Calculated properties

Calculations on the 18 In atoms in amorphous In-Ga-Zn-O (In:Ga:Zn = 1:1:2) (defect-free, melt-quenched sample 3) with r2SCAN (remark: not checked against measurements; a learned potential made the glass) yield a mean initial-state In 1s binding-energy shift (of the 11 bonded to 5 O, relative to the mean of all) of 0.10 eV and a mean initial-state In 1s binding-energy shift (of the 6 bonded to 6 O, relative to the mean of all) of -0.19 eV.
Calculations on the 72 In atoms in amorphous In2O3 (a-In2O3) (defect-free, melt-quenched sample 1) with r2SCAN (remark: not checked against measurements; a learned potential made the glass) yield a mean initial-state In 1s binding-energy shift (of the 35 bonded to 5 O, relative to the mean of all) of 0.02 eV and a mean initial-state In 1s binding-energy shift (of the 35 bonded to 6 O, relative to the mean of all) of -0.03 eV.
With r2SCAN, we obtain for the 24 In atoms in amorphous In-Ga-Zn-O (In:Ga:Zn = 2:3:1) (defect-free, melt-quenched sample 1) (remark: not checked against measurements; a learned potential made the glass) a mean initial-state In 1s binding-energy shift (of the 11 bonded to 5 O, relative to the mean of all) of 0.13 eV and a mean initial-state In 1s binding-energy shift (of the 12 bonded to 6 O, relative to the mean of all) of -0.16 eV.
With r2SCAN, we obtain for the 24 In atoms in amorphous In-Zn oxide (In:Zn = 1:2) (defect-free, quenched sample 2) (remark: not checked against measurements; a learned potential made the glass) a mean initial-state In 1s binding-energy shift (of the 10 bonded to 5 O, relative to the mean of all) of 0.03 eV and a mean initial-state In 1s binding-energy shift (of the 12 bonded to 6 O, relative to the mean of all) of -0.07 eV.
With r2SCAN, we obtain for the 24 In atoms in amorphous In-Ga-Zn-O (In:Ga:Zn = 2:1:3) (defect-free, melt-quenched sample 1) (remark: not checked against measurements; a learned potential made the glass) a mean initial-state In 1s binding-energy shift (of the 5 bonded to 5 O, relative to the mean of all) of 0.13 eV and a mean initial-state In 1s binding-energy shift (of the 18 bonded to 6 O, relative to the mean of all) of -0.02 eV.
Calculations on the 28 In atoms in amorphous In-Ga-Zn-O (In:Ga:Zn = 2:2:1) (defect-free, melt-quenched sample 2) with r2SCAN (remark: not checked against measurements; a learned potential made the glass) yield a mean initial-state In 1s binding-energy shift (of the 14 bonded to 5 O, relative to the mean of all) of 0.12 eV and a mean initial-state In 1s binding-energy shift (of the 11 bonded to 6 O, relative to the mean of all) of -0.16 eV.
Calculations on the 24 In atoms in underdense amorphous InGaZnO4 of density 4.75 g/cm³ (defect-free, melt-quenched sample 8) with r2SCAN (remark: not checked against measurements; a learned potential made the glass) yield a mean initial-state In 1s binding-energy shift (of the 5 bonded to 4 O, relative to the mean of all) of 0.22 eV, a mean initial-state In 1s binding-energy shift (of the 14 bonded to 5 O, relative to the mean of all) of -0.03 eV and a mean initial-state In 1s binding-energy shift (of the 5 bonded to 6 O, relative to the mean of all) of -0.13 eV.
With r2SCAN, we obtain for the 40 In atoms in amorphous In-Ga-Zn-O (In:Ga:Zn = 5:1:3) (defect-free, melt-quenched sample 1) (remark: not checked against measurements; a learned potential made the glass) a mean initial-state In 1s binding-energy shift (of the 13 bonded to 5 O, relative to the mean of all) of 0.21 eV and a mean initial-state In 1s binding-energy shift (of the 27 bonded to 6 O, relative to the mean of all) of -0.10 eV.
With r2SCAN, we obtain for the 48 In atoms in amorphous In-Ga-Zn-O (In:Ga:Zn = 4:1:1) (defect-free, melt-quenched sample 4) (remark: not checked against measurements; a learned potential made the glass) a mean initial-state In 1s binding-energy shift (of the 18 bonded to 5 O, relative to the mean of all) of 0.12 eV and a mean initial-state In 1s binding-energy shift (of the 28 bonded to 6 O, relative to the mean of all) of -0.10 eV.
With r2SCAN, we obtain for the 12 In atoms in amorphous InGaO_x (In/Ga = 1/5) (defect-free, melt-quenched sample 1) (remark: not checked against measurements; a learned potential made the glass) a mean initial-state In 1s binding-energy shift (of the 6 bonded to 5 O, relative to the mean of all) of 0.15 eV and a mean initial-state In 1s binding-energy shift (of the 6 bonded to 6 O, relative to the mean of all) of -0.15 eV.
With r2SCAN, we obtain for the 36 In atoms in amorphous In-Ga-Zn-O (In:Ga:Zn = 3:2:1) (defect-free, melt-quenched sample 2) (remark: not checked against measurements; a learned potential made the glass) a mean initial-state In 1s binding-energy shift (of the 16 bonded to 5 O, relative to the mean of all) of 0.08 eV and a mean initial-state In 1s binding-energy shift (of the 18 bonded to 6 O, relative to the mean of all) of -0.08 eV.
Calculations on the 42 In atoms in amorphous In-Ga-Zn-O (In:Ga:Zn = 3:1:1) (defect-free, melt-quenched sample 1) with r2SCAN (remark: not checked against measurements; a learned potential made the glass) yield a mean initial-state In 1s binding-energy shift (of the 21 bonded to 5 O, relative to the mean of all) of 0.05 eV and a mean initial-state In 1s binding-energy shift (of the 20 bonded to 6 O, relative to the mean of all) of -0.07 eV.